Calculated properties

At the HSE06 level, Tc on Al's site in wurtzite AlN (space group P63mc) (charge -2, spin 2, about Cs symmetry, nucleus: N with 4 Al at 1.87 to 1.91 Å, 3.4 Å from the atom with the most spin, mean of 2 alike) shows a nitrogen-14 hyperfine interaction tensor eigenvalue closest to zero of 2.27 MHz, a principal component of A(¹⁴N) with the second-largest magnitude of 2.31 MHz, a principal ¹⁴N hyperfine coupling constant of largest magnitude of 3.40 MHz and a core polarisation term of the ¹⁴N isotropic HFCC of -0.22 MHz.